Formula; Symmetry; System; Theory; Remark; Depth of the conduction band minimum below the vacuum level in semilocal DFT [eV]; VBM depth below vacuum (semi-local functional) [eV]
Cs6Sb2Se7; P21; (001) surface; r²SCAN+rVV10; -; 1.92; 3.65
(0 1 1) NdAsO4 surface; P21/c, no. 14; -; r2SCAN meta-GGA; 4f levels left out; 2.72; 7.75
(1 1 0) Cd3ZnTe4 surface; I-42m, no. 121; -; r²SCAN+rVV10; -; 4.05; 5.45
(0 0 1) Li4HgCdSn2S8 surface; P-42m, no. 111; -; r²SCAN+rVV10; -; 3.10; 5.18
(0001) Na2Ba4O5 surface; P-3m1, no. 164; -; r²SCAN+rVV10; about 0.7 eV more on a face of like energy; 0.01; 2.65
(0 1 0) Ba2SrIrO6 surface; C2/m, no. 12; -; r2SCAN meta-GGA; about 1.9 eV less on a face of like energy; 4.03; 4.77
(0 0 1) RbLiO surface; I41/acd, no. 142; -; r2SCAN meta-GGA; -; -1.35; 1.56
(10-11) Ho2(SeO3)3 surface; P63/m, no. 176; -; r²SCAN+rVV10; 4f levels left out; 2.00; 7.20